First-principles data

Ba<sub>2</sub>Mg<sub>2</sub>Sb<sub>2</sub>O in No. 139 by N12 (remark: without LO-TO splitting) -> highest Γ-point phonon frequency 363 1/cm
Y<sub>4</sub>Pb<sub>5</sub>Ge in No. 12 by PET-MAD-S 1.6 (machine-learned potential) (remark: without LO-TO splitting) -> highest Γ-point phonon frequency 171 1/cm
CoGeNi2Si4 in Pmm2 by PET-OMat-S (machine-learned potential) (remark: without LO-TO splitting) -> highest Γ-point phonon frequency 383 1/cm
CsLuTe2 in P63/mmc by BEEF-vdW (remark: without LO-TO splitting) -> highest Γ-point phonon frequency 145 1/cm
CaPdO<sub>3</sub> in No. 194 by BEEF-vdW (remark: without LO-TO splitting) -> highest Γ-point phonon frequency 611 1/cm
PtNiGeSi in P4mm by PET-OMat-S (machine-learned potential) (remark: without LO-TO splitting) -> highest Γ-point phonon frequency 373 1/cm
Li2ThBi2 in P-3m1 by PET-OMat-S (machine-learned potential) (remark: without LO-TO splitting) -> highest Γ-point phonon frequency 280 1/cm
PbCdSe2 in P3m1 by PBEsol (remark: without LO-TO splitting) -> highest Γ-point phonon frequency 180 1/cm
Zr<sub>4</sub>Ga<sub>3</sub>Al in No. 25 by HSE06 (remark: without LO-TO splitting) -> highest Γ-point phonon frequency 367 1/cm
Cs<sub>2</sub>WI<sub>6</sub> in No. 225 by PET-OMat-S (machine-learned potential) (remark: without LO-TO splitting) -> highest Γ-point phonon frequency 150 1/cm
Ba<sub>3</sub>LaAu<sub>4</sub> in No. 123 by PET-OMat-S (machine-learned potential) (remark: without LO-TO splitting) -> highest Γ-point phonon frequency 101 1/cm
Al<sub>4</sub>NP<sub>2</sub>As in No. 25 by PET-MAD-S 1.6 (machine-learned potential) (remark: without LO-TO splitting) -> highest Γ-point phonon frequency 635 1/cm
Ga<sub>5</sub>Bi<sub>2</sub>AsSb<sub>2</sub> in No. 119 by PET-OMat-S (machine-learned potential) (remark: without LO-TO splitting) -> highest Γ-point phonon frequency 212 1/cm
Ca<sub>2</sub>Sc<sub>3</sub>Se<sub>6</sub> in No. 12 by PBEsol (remark: without LO-TO splitting) -> highest Γ-point phonon frequency 285 1/cm
Ta<sub>4</sub>V<sub>3</sub>CrFe<sub>4</sub> in No. 10 by PBEsol (remark: without LO-TO splitting) -> highest Γ-point phonon frequency 380 1/cm
AlGa<sub>2</sub>N<sub>2</sub>P in No. 44 by PBEsol (remark: without LO-TO splitting) -> highest Γ-point phonon frequency 649 1/cm